DFT results

compound & case & method & remark & result \\
\hline
gas-phase reaction Si(allyl)F3 → SiF3 + allyl & - & PBE0-D3(BJ) & not checked against measurements & bond dissociation energy at 298 K (as an enthalpy) 333.2 kJ mol⁻¹; entropy change of the reaction at 298 K and 1 bar 165 J/(mol K) \\
the gas-phase reaction NbF4(NMe2) → NbF4 + NMe2 & - & ωB97M(2)//PBE0-D3(BJ) & not checked against measurements & bond dissociation energy at 298 K (as an enthalpy) 307.3 kJ mol⁻¹ \\
gas-phase reaction InH2(CF3) → InH2 + CF3 & - & r²SCAN-D4//PBE0-D3(BJ) & not checked against measurements & bond dissociation energy at 298 K (as an enthalpy) 240.8 kJ mol⁻¹ \\
gas-phase reaction InEt2(hmds) → InEt(hmds) + Et & hmds: bis(trimethylsilyl)amido & r²SCAN-D4//PBE0-D3(BJ) & not checked against measurements & bond dissociation energy at 298 K (as an enthalpy) 208.4 kJ mol⁻¹ \\
the gas-phase reaction ZnCl2(NCMe) → ZnCl2 + MeCN & NCMe: acetonitrile & ωB97M(2)//PBE0-D3(BJ) & not checked against measurements & bond dissociation energy at 298 K (as an enthalpy) 58.7 kJ mol⁻¹ \\
gas-phase reaction InMe2(OtBu) → InMe(OtBu) + Me & - & ωB97M(2)//PBE0-D3(BJ) & not checked against measurements & bond dissociation energy at 298 K (as an enthalpy) 262.7 kJ mol⁻¹ \\
gas-phase reaction Ti(nPr)Cl3 → TiCl3 + nPr & - & r²SCAN-D4//PBE0-D3(BJ) & - & bond dissociation energy at 298 K (as an enthalpy) 213.9 kJ mol⁻¹ \\
gas-phase reaction NbF5(thf) → NbF5 + THF & thf: tetrahydrofuran & r²SCAN-D4//PBE0-D3(BJ) & not checked against measurements & bond dissociation energy at 298 K (as an enthalpy) 106.6 kJ mol⁻¹ \\
the gas-phase reaction TiBr2 → TiBr + Br & - & CCSD(T)//PBE0-D3(BJ) & - & bond dissociation energy at 298 K (as an enthalpy) 436.2 kJ mol⁻¹ \\
gas-phase reaction HfCl3(NSi2H6) → HfCl3 + NSi2H6 & NSi2H6: disilylamido & ωB97M-V//PBE0-D3(BJ) & not checked against measurements & bond dissociation energy at 298 K (as an enthalpy) 479.0 kJ mol⁻¹; Δ$_{r}$G (298 K, 1 bar) 422 kJ mol⁻¹; Δ$_{r}$G (500 K, 1 bar) 383 kJ mol⁻¹; Δ$_{r}$G (700 K, 1 bar) 344 kJ mol⁻¹ \\
gas-phase reaction Ni(C2Me2)(CO)3 → Ni(CO)3 + butyne & C2Me2: 2-butyne, butyne: 2-butyne & r²SCAN-D4//PBE0-D3(BJ) & this method missed its lab check & bond dissociation energy at 298 K (as an enthalpy) 75.8 kJ mol⁻¹ \\
gas-phase reaction Zr(NMe2)3(O2CH) → Zr(NMe2)3 + O2CH & - & ωB97M(2)//PBE0-D3(BJ) & not checked against measurements; the functionals disagree widely & bond dissociation energy at 298 K (as an enthalpy) 555.0 kJ mol⁻¹ \\
the gas-phase reaction SiCl(OH)3 → SiCl(OH)2 + OH & - & ωB97M(2)//PBE0-D3(BJ) & not checked against measurements & bond dissociation energy at 298 K (as an enthalpy) 565.3 kJ mol⁻¹ \\
gas-phase reaction SiMe3(OEt) → SiMe2(OEt) + Me & - & ωB97M(2)//PBE0-D3(BJ) & - & bond dissociation energy at 298 K (as an enthalpy) 396.3 kJ mol⁻¹ \\
gas-phase reaction ZrBr2 → ZrBr + Br & - & r²SCAN-D4//PBE0-D3(BJ) & not checked against measurements; a ground state's spin is unsure; spin-orbit coupling is treated only roughly & bond dissociation energy at 298 K (as an enthalpy) 448.3 kJ mol⁻¹ \\
gas-phase reaction Mo(OiPr)5 → Mo(OiPr)4 + OiPr & - & r²SCAN-D4//PBE0-D3(BJ) & not checked against measurements; a ground state's spin is unsure & bond dissociation energy at 298 K (as an enthalpy) 319.2 kJ mol⁻¹ \\
gas-phase reaction SbMe3 → SbMe2 + Me & - & r²SCAN-D4//PBE0-D3(BJ) & - & bond dissociation energy at 298 K (as an enthalpy) 228.2 kJ mol⁻¹ \\
the gas-phase reaction Mo(NMe2)4 → Mo(NMe2)3 + NMe2 & - & ωB97M-V//PBE0-D3(BJ) & not checked against measurements & bond dissociation energy at 298 K (as an enthalpy) 292.1 kJ mol⁻¹; Δ$_{r}$G (298 K, 1 bar) 227 kJ mol⁻¹; Δ$_{r}$G (500 K, 1 bar) 183 kJ mol⁻¹; Δ$_{r}$G (700 K, 1 bar) 140 kJ mol⁻¹ \\
gas-phase reaction ZnMe(CH2Ph) → ZnMe + CH2Ph & - & CCSD(T)//PBE0-D3(BJ) & the same calculation in ωB97M-V missed its lab check & bond dissociation energy at 298 K (as an enthalpy) 269.8 kJ mol⁻¹ \\
gas-phase reaction Hf(MeCp)(OiPr)3 → Hf(MeCp)(OiPr)2 + OiPr & - & r²SCAN-D4//PBE0-D3(BJ) & not checked against measurements & bond dissociation energy at 298 K (as an enthalpy) 452.8 kJ mol⁻¹ \\
the gas-phase reaction Ti(NMe2)4(NHMe2) → Ti(NMe2)4 + HNMe2 & - & r²SCAN-D4//PBE0-D3(BJ) & not checked against measurements; a ligand is only loosely held & bond dissociation energy at 298 K (as an enthalpy) 21.2 kJ mol⁻¹ \\
the gas-phase reaction MoI3 → MoI2 + I & - & PBE0-D3(BJ) & - & bond dissociation energy at 298 K (as an enthalpy) 250.0 kJ mol⁻¹; entropy change of the reaction at 298 K and 1 bar 137 J/(mol K) \\
the gas-phase reaction Ca(mmp)2 → Ca(mmp) + mmp & mmp: 1-methoxy-2-methyl-2-propoxo & CCSD(T)//PBE0-D3(BJ) & not checked against measurements & bond dissociation energy at 298 K (as an enthalpy) 476.2 kJ mol⁻¹ \\
gas-phase reaction BiMe2(NCO) → BiMe2 + NCO & - & ωB97M(2)//PBE0-D3(BJ) & not checked against measurements & bond dissociation energy at 298 K (as an enthalpy) 317.5 kJ mol⁻¹ \\